{"formula": "Ti6N", "sg": "P-31m", "case": "+1.5% biaxial strain in the (0001) plane", "xc": "WC", "near-Fermi-level density of states (DOS, window half-width ≈ 0.2 eV) [states/eV per atom]": 0.928}